DFT results

crystal; symmetry; case; functional; remark; result; measured
rhombohedral GeSi9; R3m; -; DFT-r2SCAN; doubtful: it includes the strain energy of another functional's geometry; ΔEf 0.01 eV atom⁻¹; -
rhombohedral BaTiO3; R3m; +1.5% shear strain between [0001] and [11-20]; PBEsol0; -; calculated direct band gap 5.159 eV; unstrained BaTiO3 (tetragonal, P4mm): smallest direct gap = 3.13 eV (single crystal, 298 K, from k^2 extrapolation, optical absorption edge)
orthorhombic WS3; Cmce; -; DFT (LDA); -; direction-averaged hole mass mh (harmonic mean) 0.449 mₑ; -
GaSe; -; 2D slab; DFT-PBEsol; -; EA 3.78 eV; -
trigonal GeGa4Te7; P-3m1; uniaxially strained by -3% along [1-100]; rev-vdW-DF2; -; "average DOS within approximately ±0.4 eV of the Fermi level 0.454 states/eV per atom; tension-positive uniaxial stress -0.885 GPa"; -
ZrPtSe4; P2/m; at 3 GPa; optB88-vdW; -; V/N 22.4 A^3/atom; -
rhombohedral LaBiAl2O6; R32; under biaxial strain of -4.5% in the (0001) plane; CHGNet 0.3.0+D3(BJ) (machine-learned potential); -; V/N 10.3 A^3/atom; -
L12 La3In; Pm-3m; -; DFT-PBE; -; bulk modulus 38 GPa; -
TiVS4; -; 2D slab; DFT-PBE; -; work function φ 5.56 eV; -
rhombohedral Pd4Se3S5; R3; under biaxial strain of +2% in the (10-10) plane; PET-OMat-S (machine-learned potential); -; "E(ε) − E(0) 3.675 meV atom⁻¹; mean in-plane stress (negative in compression) 1.704 GPa"; -
Bi8Te9; R-3m; +0.75% biaxial strain in the (0001) plane; PBE+D3(BJ); -; "E(ε) − E(0) 0.730 meV atom⁻¹; mean in-plane stress (negative in compression) 0.463 GPa"; -
Cd4Se3Te; P3m1; +2.4% biaxial strain in the (0001) plane, other dimensions held; revPBE; -; calculated direct band gap 0.172 eV; -
monoclinic GaAl3N2P2; Pm; -; DFT-PBE; -; wavenumber of the lowest-lying optical phonon at the Brillouin zone centre (negative if imaginary) 115.6 cm^-1; -
triclinic Ba2LaRuO6; P-1; -; PBE0; -; calculated band gap Eg 3.00 eV; -
orthorhombic ZrTiN; Pmn2_1; -; DFT-PBEsol; -; "average DOS within approximately ±0.2 eV of the Fermi level 0.515 states/eV per atom; Drude plasma energy ħω_p averaged over directions 3.695 eV; direction-averaged ρλ 13.86 10⁻¹⁶ Ω m²"; -
tetragonal Ca4PSbO; I4mm; -; PBE+D3(BJ); -; direction-averaged hole mass mh (harmonic mean) 0.325 mₑ; -
monoclinic Ti2AgCu3Al2; Pm; under biaxial strain of -4.5% in the (010) plane; DFT-PBE; -; "longest center-to-vertex distance in the Cu coordination polyhedron 2.930 angstrom; lattice strain Δd/d0 of the (010) planes 3.160 %"; -
cubic BaSrFeBiO6; F-43m; under an applied pressure of 2 GPa; SevenNet-0 (machine-learned potential); not the ground state; V/N 14.1 A^3/atom; -
monoclinic ZrTi5N6; C2/m; -; DFT-PBE; -; V/N 10.0 A^3/atom; -
tetragonal Ba2TiTaO6; P4/mmm; -; PET-OMat-S (machine-learned potential); -; bulk modulus 158 GPa; -
orthorhombic ZrTi3Si4; Pmm2; -; PET-OMAD-S (machine-learned potential); without LO-TO splitting; highest optical phonon frequency at Γ 392 cm^-1; -
rhombohedral MgZnGe2O6; R3; -; rigid-ion Morse (force field); without LO-TO splitting; highest optical phonon frequency at Γ 865 cm^-1; -
ScBN2; R3; -; DFT (LDA); -; conduction-band effective mass 0.40 mₑ; -
rhombohedral ScGaN2; R-3m; -; DFT-r2SCAN; -; calculated direct band gap 3.399 eV; -
orthorhombic AlB7N8; Cmm2; -; GFN1-xTB (tight binding); doubtful: it relaxed to a cell whose proportions differ from the given one's by over 8%; V/N 10.3 A^3/atom; -
orthorhombic CsLaZr2O6; Amm2; -; DFT-PBE; doubtful; conduction-band effective mass 0.80 mₑ; -
tetragonal Na2HgI4; I-4; under biaxial strain of +2% in the (001) plane; DFT-PBE; -; calculated band gap Eg 2.31 eV; -
CoNiSi; P63/mmc; on the lattice of PdNiSi; DFT (LDA); -; magnetic moment 0.00 μB per atom; -
rhombohedral In3Ga2PSb4; R3m; -; MACE-MPA-0 (machine-learned potential); -; V/N 31.5 A^3/atom; -
hexagonal RhCo; P-6m2; under biaxial strain of +3% in the (0001) plane; PET-OMat-S (machine-learned potential); -; V/N 13.3 A^3/atom; -
ilmenite TiFeO3; -; uniaxially strained by +2% along [0001]; DFT-r2SCAN; -; "average DOS within approximately ±0.2 eV of the Fermi level 0.227 states/eV per atom; spin polarization ratio near the Fermi energy -100 %; highest spin magnetic moment among all atomic sites 3.704 μB"; unstrained TiFeO3 (ilmenite, R-3): ordered moment = 4 μB (for Fe)
trigonal Ge3Si3C2; P3m1; -; DFT (LDA); -; ΔEf 1.00 eV atom⁻¹; -